Calculations on tetragonal TiTa3W9Ru2 (space group I4mm) with DFT (r2SCAN) yield a bulk elastic modulus of 284 GPa. With DFT (r2SCAN), we obtain for hexagonal BaZrSi3O9 (space group P-6c2) a bulk elastic modulus of 109 GPa. Calculations on rhombohedral Li4MgTe3 (space group R-3m) with r2SCAN+rVV10 yield a bulk elastic modulus of 34 GPa. Calculations on cubic ordered Sn0.375Ge0.5Si0.125 (space group P-43m) with r2SCAN+rVV10 yield a bulk elastic modulus of 63 GPa. With r2SCAN+rVV10, we obtain for tetragonal Ti5NbSb2 (space group P-4m2) a bulk elastic modulus of 132 GPa. Calculations on rhombohedral Li7I6Br (space group R3) with DFT (r2SCAN) yield a bulk elastic modulus of 16 GPa. With DFT (r2SCAN), we obtain for CaMgSnO4 (space group P21/c) a bulk elastic modulus of 150 GPa. With r2SCAN+rVV10, we obtain for SrZn2Sb2 (space group P-3m1) a bulk elastic modulus of 50 GPa. Calculations on ZrMnCo4ZnSn (space group P4/mmm) with DFT (r2SCAN) yield a bulk elastic modulus of 131 GPa. With DFT (r2SCAN), we obtain for tetragonal CoFeN2 (space group P-4m2) a bulk elastic modulus of 145 GPa. Calculations on monoclinic CaP2N4 (space group P21) with DFT (r2SCAN) yield a bulk elastic modulus of 146 GPa. With DFT (r2SCAN), we obtain for rhombohedral Pb7Mn2Si6O21 (space group R-3) a bulk elastic modulus of 54 GPa. With r2SCAN+U, we obtain for monoclinic Cu13Mg6Co3RhSb3O26 (space group C2) a bulk elastic modulus of 147 GPa. Calculations on monoclinic FeTi4W2Si4N13 (space group P21/m) with DFT (r2SCAN) yield a bulk elastic modulus of 123 GPa. With DFT (r2SCAN), we obtain for L10 PdZn (space group P4/mmm) a bulk elastic modulus of 162 GPa. With DFT (r2SCAN), we obtain for cubic ScZrPd6 (space group Fm-3m) a bulk elastic modulus of 175 GPa. With DFT (r2SCAN), we obtain for Mo3O3N (space group P63/m) a bulk elastic modulus of 182 GPa. Calculations on NaRhPdSb (space group P4/nmm) with DFT-PBEsol yield a bulk elastic modulus of 117 GPa. With DFT (r2SCAN), we obtain for hexagonal YGaAl (space group P63/mmc) a bulk elastic modulus of 71 GPa. With r2SCAN+rVV10, we obtain for Ba12Rh5Ag (space group C2/m) a bulk elastic modulus of 12 GPa. Calculations on CuCdPt2O6 (space group Cmmm) with r2SCAN+U yield a bulk elastic modulus of 206 GPa. With DFT (r2SCAN), we obtain for K6ThB48 (space group Pm-3m) a bulk elastic modulus of 146 GPa. With DFT (r2SCAN), we obtain for trigonal LiZn3 (space group P-3m1) a bulk elastic modulus of 64 GPa. Calculations on TiAlGe (space group Cmcm) with DFT (r2SCAN) yield a bulk elastic modulus of 118 GPa. With r2SCAN+U, we obtain for orthorhombic CdNiPt2O6 (space group Cmmm) a bulk elastic modulus of 221 GPa. With r2SCAN+rVV10, we obtain for monoclinic ordered Cd0.25Zn0.75Sb2 (space group P21) a bulk elastic modulus of 45 GPa. With DFT (r2SCAN), we obtain for hexagonal Hf4SiB7 (space group P-6m2) a bulk elastic modulus of 236 GPa. With DFT (r2SCAN), we obtain for trigonal PtCrNbO6 (space group P312) a bulk elastic modulus of 253 GPa. Calculations on rhombohedral Mg3AlB6O (space group R3m) with DFT (r2SCAN) yield a bulk elastic modulus of 167 GPa. With DFT-PBEsol, we obtain for BaTaO3 (space group Pm-3m) a bulk elastic modulus of 196 GPa. With r2SCAN+U, we obtain for monoclinic MgNiP2O7 (space group P21) a bulk elastic modulus of 68 GPa. With DFT (r2SCAN), we obtain for Sr4HfO6 (space group R-3c) a bulk elastic modulus of 97 GPa.